Simulation summary

aq. reaction producing NH3 + InBr(OH)2(H2O) from HBr + In(OH)2(NH2)(H2O), 1 M in pure H2O, no dissociation, no explicit solvent waters by DLPNO-CCSD(T)/CBS//B3LYP-D4 plus ωB97M-V/SMD solvation (remark: checked against only a few measurements) => ΔG_rxn at 25 °C -68.0 kJ mol⁻¹
elemental silicon (Si), Al_Si–Al_Si complex, charge -1, spin 1/2, about D3d symmetry, nucleus: Si with 4 Si at 2.35 to 2.36 Å, 5.86 Å from the atom with the most spin, mean of 6 alike by PBEsol on HSE06 geometries (remark: the isotropic part lacks core polarization) => ²⁹Si Fermi contact term -6.83 MHz, axial component b of the ²⁹Si hyperfine tensor (A∥ = a + 2b) -1.53 MHz